wurtzite zinc(II) oxide in P63mc, hexagonal, sulfur replacing oxygen paired with the oxygen vacancy (S_O–V_O), μ_tot(q = +1) = 1 μB, μ_tot(q = 0) = 0 μB
functional: HISS + one-dimensional multiphonon theory with HSE06 coupling
remark: one charge is never the lowest (negative U); near or past the s-wave limit, so it only shows fast capture; such values missed their lab check badly, and real capture can be far faster
direct multiphonon capture cross-section at 300 K (electron capture at charge +1): 2.2e-12 cm²

diamond cubic silicon, substitutional bismuth atom paired with a substitutional tellurium atom (Bi_Si–Te_Si), charge +1, atom: Bi with 3 Si at 2.63 Å and 1 Te at 3.23 Å, part of the defect
functional: PBEsol ΔSCF on r2SCAN geometries
remark: such values missed their lab check, which had only other elements; one k-point can split like atoms by about 0.3 eV; the frozen core may make Bi's shifts too large
core-level Bi 4f binding-energy shift (relative to Bi on Si's site at charge +1): -0.65 eV

reaction NiCp2* + H* → Ni(Cp)* + CpH* on Al-terminated Ni2Al3(10-11)
functional: r2SCAN+rVV10//rev-vdW-DF2
remark: the same calculation in rev-vdW-DF2 missed its lab check; may include the slab's own magnetism; the path may rise further; only an estimate, as no saddle converged
activation barrier from the separately adsorbed reactants: 1.85 eV

bare Rh(111), ordered monolayer of the thiol C12H23F3S (R-SH → RS* + ½ H2, R = 12,12,12-trifluorododecyl), 3.22 molecules per nm², 1 per cell
functional: rev-vdW-DF2
remark: this kind of calculation missed its lab check; such tilts were far too large
tilt of the tails from the surface normal: 55 degrees

gaseous Nb(O)Me, name: methyloxoniobium
functional: binary-encounter-Bethe (BEB) theory on G0W0 levels//ωB97X-D3(BJ)
remark: not checked against measurements
electron-impact ionization rate coefficient (Maxwellian electrons, kT = 2 eV): 8.2e-16 m³/s
electron-impact ionization rate coefficient (Maxwellian electrons, kT = 3 eV): 4.6e-15 m³/s
electron-impact ionization rate coefficient (Maxwellian electrons, kT = 5 eV): 2.2e-14 m³/s
electron-impact ionization rate coefficient (Maxwellian electrons, kT = 10 eV): 9.2e-14 m³/s

clean NiSi(010) slab (Miller indices referred to the Pnma cell with b shortest), S atom (bonded to 4 F, and to 2 Si of the surface) of intact adsorbed SF4, adsorbate coverage of 0.89 per nm²
functional: r2SCAN+rVV10
remark: the thin slab distorts; the surface is metastable, as it has a lower form; at best metastable, as a reacted form is lower
shortest bond length S-F: 1.63 Å
longest bond length S-F: 1.87 Å
shortest bond length S-Si (to the surface): 2.43 Å
longest bond length S-Si (to the surface): 2.48 Å
height above the adsorbate-free surface's top heavy atom: 1.8 Å

silanol-terminated SiO2 (α-cristobalite, (101) face) with 4.9 single ≡Si–OH sites per nm², C atom (in a molecule with no bond to the surface; bonded to O and 2 C; one of 4 alike) of intact adsorbed Pd(acac)2, adsorbate coverage of 0.61 per nm²
functional: HSE06 ΔSCF on r2SCAN+rVV10 geometries
remark: not checked against measurements
core-level C 1s binding-energy shift (relative to C bonded to O and 2 C in gaseous Pd(acac)2): 0.61 eV

WBr5 adsorbed on Si-terminated tetragonal WSi2(112) precovered with 7.2 H per nm², 1.24 nm² cell
functional: rev-vdW-DF2
remark: the layer rearranges into a higher form than its reference, and a lower one may exist
net Bader charge on the adsorbate: -0.89 e
work function change on adsorption: 0.78 eV
highest harmonic wavenumber of the adsorbate: 222 cm-1

bare amorphous HfO2, C atom (bonded to 2 H, O and C) of intact adsorbed EtOH, coverage 0.84 per nm²
functional: r2SCAN on r2SCAN+rVV10 geometries
remark: one small patch, and a learned potential made the glass; at best metastable, as a reacted form is lower
Bader charge of C (ground state): 0.46 e
Bader charge of C (with the core hole, counting its charge): -0.60 e
adsorbate's gain of Bader electrons with the core hole (which overstates the charge transfer): 0.16

amorphous indium gallium oxide with an atomic In:Ga ratio of 2:1, O atom (neighbours Ga at 1.90 Å (which has 3 O), In at 2.19 Å (6 O), In at 2.30 Å (6 O), In at 2.34 Å (5 O); 2.59 Å from the defect) at an O vacancy holding one H (charge +1; as H on metal; the missing O was bonded to 2 In and 1 Ga; nearest metals Ga at 1.9 Å, In at 2.1 Å, In at 2.2 Å, In at 3.4 Å and In at 3.6 Å)
functional: r2SCAN ΔSCF
remark: not checked against measurements; a learned potential made the glass; without the cell's charged background, about 0.2 eV higher per unit of positive charge
core-level O 1s binding-energy shift (relative to its element's mean in the defect-free film): 0.59 eV

amorphous indium gallium oxide with an atomic In:Ga ratio of 1:5, O atom (bonded to 3 Ga; 2.49 Å from the defect) at an O vacancy holding one H (charge +1; as H on metal; the missing O was bonded to 1 In and 2 Ga; nearest metals Ga at 1.7 Å, In at 2.2 Å, Ga at 2.8 Å, Ga at 3.0 Å and Ga at 3.3 Å)
functional: HSE06 on r2SCAN geometries
remark: such values missed their lab check; a learned potential made the glass; includes a lasting rearrangement of the glass
quadrupole coupling C_Q of ¹⁷O: 6.31 MHz

nickel monoaluminide (NiAl) in Pm-3m, cubic, tensile axis ∥ [221], all other σij = 0
functional: r2SCAN
remark: past the first instability in r2SCAN
true tensile stress (at 25% tensile strain): 24.5 GPa

cubic SiC (3C, F-43m) doped with 7.6×10²⁰ cm⁻³ Mg (1.56% of the C sites), ordered neutral dopants, r2SCAN lattice parameters of the pristine host, site symmetry 3m, spin-orbit coupling neglected
functional: TASK on r2SCAN geometries
remark: not checked against measurements; another form is close in energy, and other methods may prefer it
band velocity relative to the undoped band's (corrected for the array's band folding, valence band, at the level that one hole per dopant would reach): 0.90
spectral weight kept by the unfolded band (valence band, at the level that one hole per dopant would reach): 83 %
share of the band on Mg (valence band, at the level that one hole per dopant would reach): 0.1 %
share of the band on the replaced atom before doping (valence band, at the level that one hole per dopant would reach): 1.1 %

amorphous mixed oxide of indium, gallium and zinc in the atomic proportions 10:1:1, O atom (bonded to 3 In and 1 Ga; 2.38 Å from the defect) at interstitial H (charge -1; as a hydroxyl; nearest metals In at 2.5 Å, In at 2.6 Å, In at 2.7 Å, In at 2.7 Å and In at 3.0 Å)
functional: LAK on r2SCAN geometries
remark: such values missed their lab check; a learned potential made the glass; it may ionize in a larger cell; metals trap two of the electrons, and in HSE06 such forms are almost never as stable as charge +1; includes a lasting rearrangement of the glass
quadrupole coupling C_Q of ¹⁷O: -2.45 MHz

amorphous In-Ga-Zn oxide (In:Ga:Zn = 2:3:1), O atom (bonded to 3 In; 3.25 Å from the defect) at an O vacancy (charge 0; the missing O was bonded to 2 In and 2 Ga; nearest metals In at 1.9 Å, Ga at 1.9 Å, Ga at 2.4 Å, In at 2.4 Å and In at 3.6 Å)
functional: r2SCAN
remark: not checked against measurements; a learned potential made the glass; with the core hole its sign may differ
initial-state O 1s binding-energy shift (relative to its element's mean in the defect-free film): -0.55 eV
initial-state O 1s binding-energy shift (relative to the same atom without the defect): -0.15 eV

β-Si3N4(0001) with surface Si-H and NH densities of 6.0 and 6.0 nm⁻², etch step (*N)2(*NH)SiH + HF(g) → (*N)2SiHF···*NH2 (HF adding across the Si-N back bond (to *NH)), periodic slab with a lateral area of 1.50 nm²
functional: HSE06-D3(BJ)//r2SCAN+rVV10
computed gap of the thin slab with its surface states (before the step): 4.91 eV
highest occupied level of the slab (before the step, relative to vacuum): -5.74 eV
lowest unoccupied level of the slab (before the step, relative to vacuum): -0.83 eV
computed gap of the thin slab with its surface states (at the transition state): 4.97 eV
computed gap of the thin slab with its surface states (with the products adsorbed): 4.97 eV